First-principles data

| formula | space group | functional | lanthanum 5d occupation number per atom | occupied La 5d band center relative to the Fermi level [eV] | lanthanum 4f occupation number per atom | occupied La 4f band center relative to the Fermi level [eV] | iridium 5d occupation number per atom | occupied Ir 5d band center relative to the Fermi level [eV] |
|---|---|---|---|---|---|---|---|---|
| LaIrAuAl₅ | No. 44 | DFT (r2SCAN) | 2.1 | -2.61 | 0.2 | -1.59 | 8.2 | -3.39 |